DFT results

1. AlH(CH3)2* → AlH(CH3)* + CH3* on Al/Ni-terminated NiAl(110) with 22.4 Ni/nm² preadsorbed, 0.94 nm² cell: harmonic transition-state theory on optB88-vdW//rev-vdW-DF2 (remark: the same calculation in rev-vdW-DF2 missed its lab check on clean surfaces' barriers; an adsorbed state may be short-lived; the surface itself rearranges; the program warned about an electronic state; the layer rearranges into a lower form than its reference) common logarithm of the rate constant of the back reaction in s⁻¹ per site, at 300 °C and unit coverages 6.8
2. dissociation of adsorbed CH3OH into adsorbed CH2OH and H on F-precovered Ru(0001) (11.8 F atoms per nm²), 1.02 nm² cell: harmonic transition-state theory on RPBE//rev-vdW-DF2 (remark: the layer rearranges into a higher form than its reference, and a lower one may exist; the barrier may be too high, as the path starts above the reactants' lowest state) common logarithm of the rate constant of the back reaction in s⁻¹ per site, at 300 °C and unit coverages 12.3
3. reaction Ir(C2H4)2(Cp)* + O* → Ir(C2H4)2* + cyclo[CH(O)CHCHCHCH]* on Ir(100): harmonic transition-state theory on optB88-vdW//rev-vdW-DF2 (remark: the same calculation in rev-vdW-DF2 missed its lab check on barriers; a bond is so stretched that an adsorbate may be little more than its pieces; the path may rise further; only an estimate, as no saddle converged) common logarithm of the rate constant of the back reaction in s⁻¹ per site, at 300 °C and unit coverages -17.7
4. fragmentation of surface-bound Rh(cyclo[C(CHCH3)CHCHCHCH])(cod) into Rh(cod) and cyclo[C(CHCH3)CHCHCHCH] adsorbates on rhodium (211), cod: 1,5-cyclooctadiene: harmonic transition-state theory on rev-vdW-DF2 (remark: this method missed its lab check on barriers) common logarithm of the rate constant of the back reaction in s⁻¹ per site, at 300 °C and unit coverages 2.0
5. dissociation of adsorbed SiH2CH3 into adsorbed SiHCH3 and H on Ni/Si-terminated NiSi(010) (b < a < c setting): harmonic transition-state theory on r2SCAN+rVV10//rev-vdW-DF2 (remark: the same calculation in rev-vdW-DF2 missed its lab check on barriers; the path may not begin at the reactant's pose; no saddle, as the path falls straight to the products) common logarithm of the rate constant of the back reaction in s⁻¹ per site, at 300 °C and unit coverages 6.7
6. the reaction Si3H8* → SiH3SiH2* + SiH3* on Co/Si-terminated CoSi(100) precovered with 3.4 CH2CHCH2 per nm², 1.17 nm² cell: harmonic transition-state theory on optB88-vdW//rev-vdW-DF2 (remark: the same calculation in rev-vdW-DF2 missed its lab check on clean surfaces' barriers; the layer rearranges into a higher form than its reference, and a lower one may exist; the barrier may be far too high, as the path may not begin at the reactant's lowest pose; a lower path, on which other bonds change too, may exist) common logarithm of the rate constant of the back reaction in s⁻¹ per site, at 300 °C and unit coverages -13.6
7. reaction MoCp2Cl2* + AlH2* → MoCp2Cl* + AlH2Cl* on Mo(110): harmonic transition-state theory on r2SCAN+rVV10//rev-vdW-DF2 (remark: the same calculation in rev-vdW-DF2 missed its lab check on barriers; an adsorbate's ring lies on the surface, and has nearly left its metal; the path may rise further; the barrier may be far too high, as the path may not begin at the reactant's lowest pose; only an estimate, as no saddle converged) common logarithm of the rate constant of the back reaction in s⁻¹ per site, at 300 °C and unit coverages -22.7